Computed values

Q: What does DFT-r2SCAN give for La3Ga5 [Cmcm]?
A: The optical dielectric constant (real part, 633 nm) is 0.08 and the absorptive part ε_2 of the complex permittivity for 633 nm light is 22.

Q: What does DFT-r2SCAN give for Cs5Au4F [I4]?
A: The calculated electronic band gap is 2.6 eV.

Task: estimate the DFT-r2SCAN result for Fe2NiAu [P4/mmm].
Answer: on-site magnetic moment m_Fe 3.09 μB, on-site magnetic moment m_Ni 0.83 μB and on-site magnetic moment m_Au 0.14 μB

Q: What does DFT-r2SCAN give for RaHf(BO3)2 [R-3c]?
A: The m_e* is 0.78 m0.

Task: estimate the DFT-r2SCAN result for Sc3Ru3AsP2 [P-62m].
Answer: imaginary part of the interband dielectric function at 3 eV 19 and imaginary part of the interband dielectric function at 5 eV 8.6

Task: estimate the DFT-r2SCAN result for Sr3Pd7Si2 [R-3m].
Answer: E_f -0.7 eV atom⁻¹

Task: estimate the DFT-HSE06 result for C26H28CdN4O8 [P-1].
Answer: calculated electronic band gap 3.7 eV

Task: estimate the DFT-r2SCAN result for Nb2Ni2Sn [P42/mnm].
Answer: ⟨q_Bader⟩(Nb) 0.98 e, ⟨q_Bader⟩(Ni) -0.85 e and ⟨q_Bader⟩(Sn) -0.26 e